Compound & Case & Theory & Remark & Vertical level above valence band of 4H-SiC (charge +2 to +1) [eV] & Relaxation energy after the vertical transition (charge +2 to +1) [eV] & Mass-weighted displacement ΔQ between the charge states (+2/+1) [amu^½ Å] \\
\hline
an O vacancy near the interface of SiO2 on 4H-SiC(1-100) & 1.3 Å into the amorphous SiO2 from interface 1, at a site bonded to 2 Si & HSE06 & one site in one model; a metastable level; its rebonding leaves an atom further out short of a bond; not converged with the cell's size; this method missed its lab check; includes rebonding & 2.56 & 1.89 & 5.3 \\